Calculated properties

compound	system	method	remark	result
Si2Cl6(ads) on Mo5Si3(110) with Si termination	-	optB88-vdW//rev-vdW-DF2	the same calculation in rev-vdW-DF2 missed its lab check	chemisorption or physisorption energy (negative if bound) -0.68 eV; formation energy relative to HCl(g), SiH4(g) and H2(g) -5.60 eV
MoOBr2* on O-precovered Mo(110), 8.0 O nm⁻²	A = 1.12 nm²	optB88-vdW//rev-vdW-DF2	the same calculation in rev-vdW-DF2 missed its lab check on clean surfaces	chemisorption or physisorption energy (negative if bound) -3.79 eV
MoI4 adsorbate on the silicon-terminated (112) face of tetragonal-phase MoSi2	-	RPBE//rev-vdW-DF2	the same calculation in rev-vdW-DF2 missed its lab check; some starts fell apart, so it may be short-lived	chemisorption or physisorption energy (negative if bound) -1.66 eV; formation energy E_f with respect to solid molybdenum and gaseous HI and H2 -2.79 eV
WCl5 on the hydroxylated (0001) face of alpha-phase Al2O3 bearing 15.3 bridging OH nm⁻²	intact molecule, surface coverage 0.73 nm^-2	HSE06-D3//r2SCAN+rVV10	not checked against measurements; at best metastable, as a reacted form is lower in r2SCAN+rVV10; a bond of the surface opens	E_slab+ads − E_slab − E_ads,free -1.55 eV
N2H4 adsorbed on Si(111), with one H on each top Si atom	coverage 0.87 per nm², intact	r2SCAN+rVV10	not checked against measurements	E_slab+ads − E_slab − E_ads,free -0.24 eV
HfCp2Me2 adsorbed on amorphous SiO2 with 2.1 OSiMe3 and 2.1 OH per nm²	intact molecule, surface coverage 0.69 nm^-2	rev-vdW-DF2//r2SCAN+rVV10	not checked against measurements; one small patch, and a learned potential made the glass; the surface is metastable, as it has a lower form	E_slab+ads − E_slab − E_ads,free -0.73 eV
Hf(NEtMe)4 adsorbed on hydroxylated monoclinic ZrO2(-111), with 4.5 bridging OH per nm²	coverage 0.75 per nm², intact	HSE06-D3//r2SCAN+rVV10	not checked against measurements; at best metastable, as a reacted form is lower in r2SCAN+rVV10; a bond of the surface opens	E_slab+ads − E_slab − E_ads,free -2.45 eV
PF3_ads on cobalt (0001)	-	optB88-vdW//rev-vdW-DF2	the same calculation in rev-vdW-DF2 missed its lab check	chemisorption or physisorption energy (negative if bound) -1.48 eV; formation energy relative to HF(g), PH3(g) and H2(g) -3.02 eV
PCl3 adsorbed on Ru(0001), with a full layer of H in fcc hollows	coverage 0.99 per nm², intact	rev-vdW-DF2	not checked against measurements	E_slab+ads − E_slab − E_ads,free -0.57 eV
AsH3/Si0.5Ge0.5(100) with OH bonded to the dimer Si and H bonded to the dimer Ge, alternating from side to side along the row	intact molecule, surface coverage 0.82 nm^-2	ωB97M-V//r2SCAN+rVV10	not checked against measurements; one random arrangement of the alloy	E_slab+ads − E_slab − E_ads,free -0.30 eV
Si2H6 on F- and NH-terminated β-Si3N4(0001) (6.0 and 6.0 per nm², respectively)	intact molecule, surface coverage 0.67 nm^-2	ωB97M-V//r2SCAN+rVV10	not checked against measurements	E_slab+ads − E_slab − E_ads,free -0.40 eV
EtNH2 adsorbed on amorphous HfO2 with 6.7 OH per nm²	intact molecule, surface coverage 0.84 nm^-2	rev-vdW-DF2//r2SCAN+rVV10	not checked against measurements; one small patch, and a learned potential made the glass	E_slab+ads − E_slab − E_ads,free -1.17 eV
CH2CO adsorbed on W(110)	-	r2SCAN+rVV10//rev-vdW-DF2	the same calculation in rev-vdW-DF2 missed its lab check	chemisorption or physisorption energy (negative if bound) -3.31 eV; formation energy relative to CH4(g), H2O(g) and H2(g) 0.98 eV
Me2O adsorbed on bare Cu(111)	intact molecule, surface coverage 1.14 nm^-2	vdW-DF2	the same calculation in r2SCAN+rVV10 missed its lab check	E_slab+ads − E_slab − E_ads,free -0.37 eV
HF on fluorinated anatase TiO2(101) (5.2 terminal and 5.2 bridging F per nm²)	intact molecule, surface coverage 0.86 nm^-2	rev-vdW-DF2//r2SCAN+rVV10	not checked against measurements	E_slab+ads − E_slab − E_ads,free -0.19 eV
Si2Cl6(ads) on Mo3Si(110) with Si termination	-	r2SCAN+rVV10//rev-vdW-DF2	the same calculation in rev-vdW-DF2 missed its lab check	chemisorption or physisorption energy (negative if bound) -0.71 eV; formation energy relative to HCl(g), SiH4(g) and H2(g) -5.63 eV
SiMe3(NEt2) adsorbed on TiN(111), with a full layer of NH in the places of the next N	intact molecule, surface coverage 1.08 nm^-2	rev-vdW-DF2	not checked against measurements; an idealized termination	E_slab+ads − E_slab − E_ads,free -0.62 eV
cyclo-[C(CHCH3)CHCHCHCH] on Si-terminated CoSi2(111)	-	r2SCAN+rVV10//rev-vdW-DF2	the same calculation in rev-vdW-DF2 missed its lab check	chemisorption or physisorption energy (negative if bound) -2.06 eV; ΔE_form (ref. CH4(g) and H2(g)) 7.28 eV
Al-terminated Al3Ti(110) slab carrying adsorbed Al(CH3CH(CH2)CH3)Cl2	-	rev-vdW-DF2	this method missed its lab check	chemisorption or physisorption energy (negative if bound) -1.92 eV; formation energy referenced to solid Al and gas-phase CH4, HCl and H2 -1.53 eV
GeH4 adsorbed on amorphous InGaZnO4 with 6.9 OH per nm²	coverage 0.86 per nm², intact	r2SCAN+rVV10	not checked against measurements; one small patch, and a learned potential made the glass; the surface is metastable, as it has a lower form	E_slab+ads − E_slab − E_ads,free -0.37 eV
O3 adsorbed on bare bixbyite In2O3(111)	coverage 0.56 per nm², intact	HSE06-D3//r2SCAN+rVV10	at best metastable, as a reacted form is lower in r2SCAN+rVV10	E_slab+ads − E_slab − E_ads,free -0.96 eV
Ti(OiPr)4 adsorbed on 4H-SiC(0001), with one OH on each top Si atom	intact molecule, surface coverage 0.56 nm^-2	r2SCAN+rVV10	not checked against measurements; an idealized termination	E_slab+ads − E_slab − E_ads,free -1.15 eV
ZrCl4 on fluorinated cubic bixbyite Y2O3(111) with F_br at 3.1 nm⁻²	intact molecule, surface coverage 0.52 nm^-2	RPBE-D3//r2SCAN+rVV10	not checked against measurements; partly dissociated, with a bond stretched by over 18%; at best metastable, as a reacted form is lower in r2SCAN+rVV10	E_slab+ads − E_slab − E_ads,free -2.25 eV
N2O on θ-TaN(0001) carrying a complete NH overlayer in the lattice sites of the next N layer	intact molecule, surface coverage 1.12 nm^-2	vdW-DF2	not checked against measurements; an idealized termination; at best metastable, as a reacted form is lower in r2SCAN+rVV10	E_slab+ads − E_slab − E_ads,free -0.19 eV
SiCl3F on Ni-terminated δ-Ni2Si(100), indexed with b < a < c	-	rev-vdW-DF2	this method missed its lab check	chemisorption or physisorption energy (negative if bound) -0.89 eV; formation energy with HF(g), SiH4(g), HCl(g) and H2(g) as reference species -4.52 eV
HfCl4 on clean tetragonal SrTiO3(001) with an outermost SrO layer	intact molecule, surface coverage 0.83 nm^-2	rev-vdW-DF2//r2SCAN+rVV10	not checked against measurements; the real surface's reconstruction is left out; a bond of the surface opens	E_slab+ads − E_slab − E_ads,free -4.15 eV
Cl adatom on clean InP(110)	surface coverage 0.68 /nm²	r2SCAN+rVV10	this method missed its lab check	E_slab+ads − E_slab − E_ads,free -2.53 eV; energy of adsorption from half an isolated Cl2 molecule -1.22 eV
CH4 on hydroxylated β-Ga2O3(010) with 5.8 nm⁻² terminal and 5.8 nm⁻² bridging OH	intact molecule, surface coverage 0.73 nm^-2	ωB97M-V//r2SCAN+rVV10	not checked against measurements	E_slab+ads − E_slab − E_ads,free -0.26 eV
HI_ads on rhodium (111)	-	r2SCAN+rVV10//rev-vdW-DF2	the same calculation in rev-vdW-DF2 missed its lab check; some starts fell apart, so it may be short-lived; the slab's lower magnetic state isn't used	chemisorption or physisorption energy (negative if bound) -0.90 eV
AlMe2Cl adsorbed on bare α-MoO3(010)	intact molecule, surface coverage 0.77 nm^-2	HSE06-D3//r2SCAN+rVV10	not checked against measurements; the gap nearly closes, so it's sensitive to the cell and method; counts from the monomer, though the vapour can be largely dimers; at best metastable, as a reacted form is lower in r2SCAN+rVV10	E_slab+ads − E_slab − E_ads,free -0.82 eV
BF3 adsorbed on Ir(111)	-	rev-vdW-DF2	this method missed its lab check	chemisorption or physisorption energy (negative if bound) -0.20 eV; formation energy relative to HF(g), BH3(g) and H2(g) -4.35 eV
CH3NH2 adsorbed on Al/Sc-terminated Al3Sc(111)	-	r2SCAN+rVV10//rev-vdW-DF2	the same calculation in rev-vdW-DF2 missed its lab check	chemisorption or physisorption energy (negative if bound) -1.24 eV; formation energy relative to CH4(g), NH3(g) and H2(g) -0.09 eV